DFT results

HSE06 on r2SCAN+rVV10 geometries predicts that vacancy-compensated Gd-doped Pca2₁ HfO2, Gd on 6.25% of cation sites and vacancies on 1.56% of O sites (0% biaxially strained (111) film, disorder represented by a single Hf30Gd2O63 SQS, concerted polarization flip along the tetragonal pathway) (remark: the tetragonal structure is distorted; 4f levels left out) has a computed VBM–CBM gap (at the transition state) of 5.84 eV.
r2SCAN+rVV10 predicts that a loss peak (mostly the antisymmetric C-H stretch of CH2 bonded to two C) in the infrared difference spectrum (after less before, reacting groups only, field normal to the surface, 20 cm-1 line width) of the step O-H* + O-Si(nPr)Cl2* → (O)2Si(nPr)Cl* + HCl (earlier: Si(nPr)Cl3 binds at O-H and loses Cl as HCl) on amorphous SiO2 with a surface OH density of 4.1 nm⁻² (1.5 nm² supercell) (remark: such values missed their lab check in r2SCAN+rVV10; one small patch, and a learned potential made the glass; the product may have lower forms) has a wave number (harmonic) of 3062 cm^-1.
harmonic transition-state theory on optB88-vdW//rev-vdW-DF2 predicts that MoI4* → MoI3* + I* on Mo(110) precovered with 3.6 C2H5/nm² (1.12 nm² surface supercell) (remark: the same calculation in rev-vdW-DF2 missed its lab check on clean surfaces' barriers; an adsorbed state may be short-lived; it may split as it lands; the barrier may be too high, as the path starts above the reactants' lowest state; the saddle has no imaginary mode on a rigid slab; the layer rearranges into a higher form than its reference, and a lower one may exist; may be too fast, as any rise to the separated fragments isn't counted) has a log10 of the forward rate constant in s⁻¹ at 200 °C of 10.3, a log10 of the forward rate constant in s⁻¹ at 300 °C of 10.7 and a log10 of the forward rate constant in s⁻¹ at 400 °C of 11.0.
r2SCAN+rVV10 gives RP-phase Sr4Ti3O10 with 2 Sn_Ti per 2 f.u. (lowest arrangement found, stress-free, space group Cmce, the ideal Ruddlesden-Popper cell's axes a ≤ b) (remark: not checked against measurements; the Ruddlesden-Popper cell can't hold tilts that may lower it; functionals give different space groups) an a of 3.923 Å, a unit-cell dimension b of 3.923 Å, a lattice parameter c of 28.510 Å, a cell volume per formula unit of 219.40 Å3 and a mean octahedron–anion–octahedron bond angle of 172.0 °.